H_i in low-density a-InGaZnO4 (ρ = 5.53 g/cm³), charge +1, as a hydroxyl whose O is bonded to In at 2.19 Å, In at 2.20 Å, with the next O 2.54 Å from H
functional: r2SCAN
remark: a learned potential made the glass; this method's wavenumbers just missed their lab check
O-H stretching frequency in the harmonic approximation: 3772 1/cm
O-H bond length: 0.965 Å
q_Bader(H): 0.58 e